First-principles data

the HfTa(11-20) surface in R-3m (slab thickness = 10.6 Å) was studied in r2SCAN, where its density of states within about 0.2 eV of the Fermi level equals 1.224 states/eV per atom. Within PBE, the Fe3C2(110) surface in I4/mmm (slab thickness = 4.0 Å) is found to have a density of states within about 0.2 eV of the Fermi level of 0.677 states/eV per atom, a spin polarisation near the Fermi level of -57.79 % and a largest spin moment on one atom of 2.021 μB. the HgSnN2(11-20) surface in P3m1 (slab thickness = 3.5 Å) was studied in PBEsol (remark: doubtful), where its density of states within about 0.2 eV of the Fermi level equals 0.160 states/eV per atom. Within r2SCAN, the (001) surface of fcc La in Fm-3m (15.4 Å film) (remark: doubtful) is found to have a density of states within about 0.2 eV of the Fermi level of 1.639 states/eV per atom. Within PBEsol, the (001) surface of CrB in Cmcm (10.1 Å film) is found to have a density of states within about 0.2 eV of the Fermi level of 0.726 states/eV per atom and a spin polarisation near the Fermi level of 5.83 %. The (11-20) face of kotulskite (PdTe) (slab thickness = 10.5 Å) was studied in LDA, where its density of states within about 0.2 eV of the Fermi level equals 0.567 states/eV per atom. the NaAlGe(100) surface in P4/nmm (slab thickness = 10.5 Å) was studied in RPBE, where its density of states within about 0.2 eV of the Fermi level equals 0.182 states/eV per atom. the Sn2SiC(11-20) surface in R3m (slab thickness = 5.8 Å) was studied in r2SCAN, where its density of states within about 0.2 eV of the Fermi level equals 0.507 states/eV per atom. In3P2As in I4/mmm was studied in PBEsol, where its density of states within about 0.2 eV of the Fermi level equals 0.502 states/eV per atom, its shear modulus (Hill average) equals 37.17 GPa, its Young's modulus (Hill average) equals 96.75 GPa, its elastic constant C11 equals 130.9 GPa, its elastic constant C12 equals 77.29 GPa and its elastic constant C13 equals 36.00 GPa. the MoNi4(001) surface in I4/m (slab thickness = 5.3 Å) was studied in PBEsol, where its density of states within about 0.2 eV of the Fermi level equals 1.108 states/eV per atom. Within r2SCAN, the (11-20) surface of trigonal BaSi2 in P-3m1 (6.1 Å film) is found to have a density of states within about 0.2 eV of the Fermi level of 0.522 states/eV per atom. Within optB88-vdW, LiRuGa2 in Fm-3m is found to have a density of states within about 0.2 eV of the Fermi level of 0.438 states/eV per atom and a mean Fermi velocity of 6.989 10⁵ m/s.